At the PBE0-D3(BJ)//ωB97X-D3(BJ) level, the abstraction SiH(CH₃)₃(g) + CH₃(g) → SiH(CH₂)(CH₃)₂(g) + CH₄(g) shows a molar reaction enthalpy Δ_rH at T = 298 K of -15.2 kJ/mol.
At the rev-vdW-DF2 level, SiHI₂ adsorbed on the Si-terminated (011) surface of MnP-type RhSi (axes b < a < c) with 10.1 F per nm² adsorbed beforehand (periodic surface cell of 1.58 square nanometres) (remark: the surface itself rearranges; the layer rearranges into a lower form than its reference; the layer has a lower arrangement that the search missed; may include a further rebuilding of the surface) shows a q_Bader(ads) of 0.71 e, a work function change upon adsorption, ΔΦ of -0.71 eV and a top harmonic vibrational frequency of the adsorbed species of 1733 cm^-1.